Calculated properties

InGaZnO₄ (amorphous, low density, 4.75 g/cm³), O atom (neighbours Ga at 1.85 Å (which has 4 O), In at 2.09 Å (4 O), Zn at 2.10 Å (4 O), In at 2.28 Å (6 O); 3.11 Å from the defect) at an O vacancy holding one H (charge 0; as H on metal; the missing O was bonded to 3 In; nearest metals In at 1.8 Å, In at 2.0 Å, In at 2.2 Å, Zn at 3.1 Å and Zn at 3.3 Å) | DFT (r2SCAN) (remark: not checked against measurements; a learned potential made the glass; it may ionize in a larger cell; this form is never the stable one in HSE06) | isotropic ¹⁷O hyperfine coupling: -57.1 MHz | principal ¹⁷O hyperfine value (smallest in size): -47.9 MHz | principal ¹⁷O hyperfine value (middle in size): -48.0 MHz | principal ¹⁷O hyperfine value (largest in size): -75.4 MHz